r2SCAN+rVV10 predicts that amorphous Sn76Zn24 oxide (remark: a learned potential made the glass) has a specific heat capacity in the harmonic approximation at 500 K of 0.460 J/g·K and a specific heat capacity in the harmonic approximation at 600 K of 0.475 J/g·K.
r2SCAN+rVV10 gives amorphous 53Al2O3-47Y2O3 (mol%) (remark: a learned potential made the glass) a specific heat capacity in the harmonic approximation at 100 K of 0.205 J/g·K, a specific heat capacity in the harmonic approximation at 150 K of 0.327 J/g·K, a specific heat capacity in the harmonic approximation at 200 K of 0.425 J/g·K, a specific heat capacity in the harmonic approximation at 250 K of 0.501 J/g·K, a specific heat capacity in the harmonic approximation at 300 K of 0.558 J/g·K and a specific heat capacity in the harmonic approximation at 400 K of 0.634 J/g·K.
r2SCAN+rVV10 predicts that amorphous 83.7SiO2-16.3Li2O (mol%) (remark: a learned potential made the glass) has a specific heat capacity in the harmonic approximation at 100 K of 0.295 J/g·K, a specific heat capacity in the harmonic approximation at 150 K of 0.469 J/g·K, a specific heat capacity in the harmonic approximation at 200 K of 0.615 J/g·K, a specific heat capacity in the harmonic approximation at 250 K of 0.735 J/g·K, a specific heat capacity in the harmonic approximation at 300 K of 0.834 J/g·K and a specific heat capacity in the harmonic approximation at 400 K of 0.982 J/g·K.
r2SCAN+rVV10 gives a-As31Ge17Se29Te23 (remark: a learned potential made the glass) a specific heat capacity in the harmonic approximation at 100 K of 0.202 J/g·K, a specific heat capacity in the harmonic approximation at 150 K of 0.239 J/g·K, a specific heat capacity in the harmonic approximation at 200 K of 0.256 J/g·K, a specific heat capacity in the harmonic approximation at 250 K of 0.265 J/g·K, a specific heat capacity in the harmonic approximation at 300 K of 0.271 J/g·K and a specific heat capacity in the harmonic approximation at 400 K of 0.276 J/g·K.
r2SCAN+rVV10 gives a-Ge24Se50Te26 (remark: a learned potential made the glass) a specific heat capacity in the harmonic approximation at 100 K of 0.197 J/g·K, a specific heat capacity in the harmonic approximation at 150 K of 0.232 J/g·K, a specific heat capacity in the harmonic approximation at 200 K of 0.249 J/g·K, a specific heat capacity in the harmonic approximation at 250 K of 0.258 J/g·K, a specific heat capacity in the harmonic approximation at 300 K of 0.263 J/g·K and a specific heat capacity in the harmonic approximation at 400 K of 0.269 J/g·K.
r2SCAN+rVV10 predicts that amorphous Nb72Ta28 oxide (remark: a learned potential made the glass; the cells have voids) has a specific heat capacity in the harmonic approximation at 100 K of 0.174 J/g·K, a specific heat capacity in the harmonic approximation at 150 K of 0.259 J/g·K, a specific heat capacity in the harmonic approximation at 200 K of 0.324 J/g·K, a specific heat capacity in the harmonic approximation at 250 K of 0.373 J/g·K, a specific heat capacity in the harmonic approximation at 300 K of 0.410 J/g·K and a specific heat capacity in the harmonic approximation at 400 K of 0.459 J/g·K.
r2SCAN+rVV10 predicts that amorphous 79SnO2-21SiO2 (mol%) (remark: a learned potential made the glass) has a specific heat capacity in the harmonic approximation at 100 K of 0.165 J/g·K, a specific heat capacity in the harmonic approximation at 150 K of 0.249 J/g·K, a specific heat capacity in the harmonic approximation at 200 K of 0.316 J/g·K, a specific heat capacity in the harmonic approximation at 250 K of 0.368 J/g·K, a specific heat capacity in the harmonic approximation at 300 K of 0.408 J/g·K and a specific heat capacity in the harmonic approximation at 400 K of 0.461 J/g·K.
r2SCAN+rVV10 gives amorphous 61.4SiO2-20.5Li2O-18.1GeO2 (mol%) (remark: a learned potential made the glass) a specific heat capacity in the harmonic approximation at 100 K of 0.281 J/g·K, a specific heat capacity in the harmonic approximation at 150 K of 0.445 J/g·K, a specific heat capacity in the harmonic approximation at 200 K of 0.580 J/g·K, a specific heat capacity in the harmonic approximation at 250 K of 0.689 J/g·K, a specific heat capacity in the harmonic approximation at 300 K of 0.777 J/g·K and a specific heat capacity in the harmonic approximation at 400 K of 0.904 J/g·K.